First-principles data

DFT-PBE run on BaCa3Ti4O12 (barium calcium titanium oxide) (Im-3m, No. 229) (remark: doubtful: the cell and its end members may not have kept one structure) finished: BaTiO3–CaTiO3 mixing energy (Pm-3m endmembers as reference) = 8.183 meV atom⁻¹
rigid-ion Morse (force field) run on Ba3CaTi4O12 (barium calcium titanium oxide) (Im-3m, No. 229) (remark: doubtful: the cell and its end members may not have kept one structure) finished: BaTiO3–CaTiO3 mixing energy (Pm-3m endmembers as reference) = 9.393 meV atom⁻¹